At the HSE06 level, the (101) surface of Ti6CSb2 in Fm-3m (14.3 Å film) shows a theoretical E_gap of 0.00 eV.
At the r2SCAN+SOC level, NiP4Pd7Y2 in C2/m (well-separated dopants) shows a DOS near EF (about ±0.4 eV) of 0.396 states/eV per atom.
According to MACE-MPA-0 (machine-learned potential), Ni substituting for Pd (site 3 of 4) in CaMg2Pd9 in P4/mmm (1 in 18) has a ΔE_sub of 0.38 eV.
At the PET-OMat-S (machine-learned potential) level, a neutral As vacancy (V_As) (site 1 of 2) in As2In3Sb in P63mc (pure-element reservoirs, 36-atom supercell) shows a ΔEf of 2.00 eV.
At the HISS+SOC level, a (100)-oriented film of KLiS (thickness ≈ 13 Å, Rb substituted for the outermost K) shows a valence band maximum below the vacuum level of 4.67 eV.
At the rVV10 level, a neutral Se vacancy (site 2 of 5) in Ti2Sn2SSe7 in P1 (36-atom cell) shows a DOS near EF (about ±0.4 eV) of 0.281 states/eV per atom.
According to r²SCAN, Ga replacing Cd (Ga_Cd) (site 2 of 2) in Cd3S4Zn in P-4m2 (1/12 substitution) has a lattice parameter a of 4.048 Å, a lattice parameter c of 11.58 Å, a ⟨dNN⟩ (dopant site, 4-fold coordination) of 2.361 Å and a relative change in mean atomic volume of -0.367 %.
According to PBEsol+DMFT, the (110) surface plane of Co3Cu in P4/mmm (5.2 Å thick layer) has a highest long-lived on-site d-electron moment in the paramagnetic (PM) phase of 1.450 μB, a largest instantaneous d-electron local moment of 1.804 μB and a quasiparticle mass enhancement 1/Z of 3.820.